Simulation summary

We ran HSE on a neutral Ir-on-Co antisite in W2Ir3Co3 (P-6m2) (24-atom cell) and found that its near-Fermi-level density of states (DOS, window half-width ≈ 0.4 eV) is 0.275 states/eV per atom, its spin polarisation of the electronic states near the Fermi level is 6.00 % and its maximum spin magnetic moment on a single atom is 1.857 μB.

When Ag₂AuNTe₄ (#113) is calculated with GGA-PBEsol, the near-Fermi-level density of states (DOS, window half-width ≈ 0.4 eV) is 0.495 states/eV per atom and the highest Γ-point phonon frequency of the simulation cell is 368.3 cm⁻¹.

We ran DFT-LDA on a neutral tungsten interstitial (Wᵢ) in NbWIrO₉ (#143) (36 atoms/cell) and found that its near-Fermi-level density of states (DOS, window half-width ≈ 0.4 eV) is 0.382 states/eV per atom.

We ran r²SCAN on ZrIr5P (P4/mmm) and found that its near-Fermi-level density of states (DOS, window half-width ≈ 0.4 eV) is 0.524 states/eV per atom.

We ran HSE on cadmium substituting for indium (Cd_{In}) (site 1 of 2) in InBP₂ (#156) (1 in every 8 substituted) and found that its near-Fermi-level density of states (DOS, window half-width ≈ 0.4 eV) is 0.088 states/eV per atom.

When Zn substituting for Si (site 1 of 2) in CaLaAgSi3 (Fmmm) (1 in 12) is calculated with HSE, the near-Fermi-level density of states (DOS, window half-width ≈ 0.4 eV) is 0.290 states/eV per atom.

When TaW4S8Se2 (P1) is calculated with GFN1-xTB (tight binding) (remark: doubtful: the average over energy may be far from the value at the Fermi level itself, and can even change the other way), the near-Fermi-level density of states (DOS, window half-width ≈ 0.4 eV) is 0.395 states/eV per atom.

We ran GGA-PBEsol on a neutral Ba vacancy in Ba2Pt5Ga4 (Fmmm) (33-atom cell) and found that its near-Fermi-level density of states (DOS, window half-width ≈ 0.4 eV) is 0.350 states/eV per atom.

We ran r2SCAN+SOC on phosphorus substituting for selenium (P_{Se}) in parkerite-type Rh₃Bi₂Se₂ (25% P substitution) and found that its near-Fermi-level density of states (DOS, window half-width ≈ 0.4 eV) is 0.501 states/eV per atom.

When nickel substituting for aluminum (Ni_{Al}) (6-fold site) in Y₃Ag₂Al₇ (#12) (1 in every 21 substituted) is calculated with HISS, the near-Fermi-level density of states (DOS, window half-width ≈ 0.4 eV) is 0.347 states/eV per atom.

We ran r²SCAN on a neutral cadmium-site vacancy (V_{Cd}) in CdPd₃O₄ (#223) (32 atoms/cell) and found that its near-Fermi-level density of states (DOS, window half-width ≈ 0.4 eV) is 0.263 states/eV per atom.

We ran r²SCAN on aluminum substituting for germanium (Al_{Ge}) (4-fold site) in Sr₂AgGa₄Ge₃ (#21) (1 in every 9 substituted) and found that its near-Fermi-level density of states (DOS, window half-width ≈ 0.4 eV) is 0.274 states/eV per atom.

When a neutral zinc-site vacancy (V_{Zn}) in B2 ScZn (#221) (32 atoms/cell) is calculated with r²SCAN, the near-Fermi-level density of states (DOS, window half-width ≈ 0.4 eV) is 0.802 states/eV per atom.

We ran GAM on a neutral Au-on-Pt antisite in MgPtAu6 (C2/m) (32-atom cell) and found that its near-Fermi-level density of states (DOS, window half-width ≈ 0.4 eV) is 0.328 states/eV per atom.

When YCo₃Ga₂ (#191) is calculated with WC, the near-Fermi-level density of states (DOS, window half-width ≈ 0.4 eV) is 0.998 states/eV per atom, the spin polarisation of the electronic states near the Fermi level is -42.09 % and the maximum spin magnetic moment on a single atom is 1.224 μB.

We ran HSE on cadmium substituting for aluminum (Cd_{Al}) in Nb₆WAl (#200) (1 in every 4 substituted) and found that its near-Fermi-level density of states (DOS, window half-width ≈ 0.4 eV) is 0.655 states/eV per atom.